DFT results

* Sc2ZrP3 in Pnma: DFT-r2SCAN unscreened plasma energy of the conduction electrons 4.09 eV, smallest principal value of unscreened ħω_p 3.81 eV, lowest plasmon frequency 18.07 eV, solar absorptance α_s (opaque) 56 %, visible light transmittance of a 10 nm film 37 %, hyperbolic bandwidth 0.00 eV
* Rh2ZnB in Cmcm: DFT-r2SCAN bulk modulus B 224 GPa